According to r²SCAN+rVV10, a free-standing (001) film of 12 cation layers cut from monoclinic (P21/c) HfO2 (bare) (remark: this method missed its lab check) has a cation interlayer relaxation Δd_1,2 vs. bulk (counted from the surface inward, top and bottom averaged) of 1.4 %, a cation interlayer relaxation Δd_2,3 vs. bulk (counted from the surface inward, top and bottom averaged) of 1.0 %, a cation interlayer relaxation Δd_3,4 vs. bulk (counted from the surface inward, top and bottom averaged) of 0.4 %, a cation interlayer relaxation Δd_4,5 vs. bulk (counted from the surface inward, top and bottom averaged) of 0.2 %, a cation interlayer relaxation Δd_5,6 vs. bulk (counted from the surface inward, top and bottom averaged) of 0.0 % and a cation interlayer relaxation Δd_6,7 vs. bulk (counted from the surface inward, top and bottom averaged) of 0.0 %. According to r²SCAN+rVV10, a freestanding ZrO<sub>2</sub> membrane with (001) faces and 7 cation layers, derived from the tetragonal P42/nmc polymorph (indices defined for lattice constants 3.6, 3.6, 5.2 Å, nothing adsorbed) (remark: this method missed its lab check) has a cation interlayer relaxation Δd_1,2 vs. bulk (counted from the surface inward, top and bottom averaged) of 1.7 %, a cation interlayer relaxation Δd_2,3 vs. bulk (counted from the surface inward, top and bottom averaged) of 0.8 % and a cation interlayer relaxation Δd_3,4 vs. bulk (counted from the surface inward, top and bottom averaged) of 0.5 %. At the r²SCAN+rVV10 level, an unsupported (011) nanosheet comprising 8 cationic layers of m-Hf<sub>0.5</sub>Zr<sub>0.5</sub>O<sub>2</sub> (P21/c) (cations ordered in alternating Hf and Zr planes, 2 H<sub>2</sub>O per surface, in-plane cell area 38 Å²) (remark: not checked against measurements; sensitive to the arrangement of H) shows an expansion (+) or contraction (−) of the 1–2 cation layer spacing relative to bulk (numbering starts at the face with the higher vacuum level) of 0.8 %, an expansion (+) or contraction (−) of the 2–3 cation layer spacing relative to bulk (numbering starts at the face with the higher vacuum level) of -0.7 %, an expansion (+) or contraction (−) of the 3–4 cation layer spacing relative to bulk (numbering starts at the face with the higher vacuum level) of 1.4 %, an expansion (+) or contraction (−) of the 4–5 cation layer spacing relative to bulk (numbering starts at the face with the higher vacuum level) of -0.1 %, an expansion (+) or contraction (−) of the 5–6 cation layer spacing relative to bulk (numbering starts at the face with the higher vacuum level) of 1.5 % and an expansion (+) or contraction (−) of the 6–7 cation layer spacing relative to bulk (numbering starts at the face with the higher vacuum level) of -0.9 %.